[HSE06] low-density amorphous InGaZnO4 (4.75 g/cm³), O vacancy holding one H (charge 0; as H on metal; the missing O was bonded to 2 In and 1 Zn; nearest metals In at 2.1 Å, Zn at 2.2 Å, In at 2.4 Å, Ga at 3.1 Å and Ga at 3.8 Å) (remark: not checked against measurements; a learned potential made the glass; it may ionize in a larger cell): energy above the average of the two neighbouring charge states (positive values indicate a form that is never stable) = 0.45 eV